r2SCAN+rVV10 predicts that KVO3 [Pma2] has a density of 2.94 g/cm³ and a cohesive energy of 5.41 eV/atom. When KVO3 (orthorhombic, Pbcm) is measured, the density is 2.9 g/cm³ (directly measured).
r2SCAN+rVV10 gives LaOS [Cmce, no. 64] a bulk modulus of 97 GPa.
r2SCAN+U gives CrFe2O3F3 [P-1, no. 2] (remark: the magnetic order is undecided) a net magnetic moment of 0.33 μB/atom.
DD-r2SCANH gives CrLi3NaO5 [P-1, no. 2] an excess of the least direct gap over the band gap by DD-r2SCANH of 0.03 eV.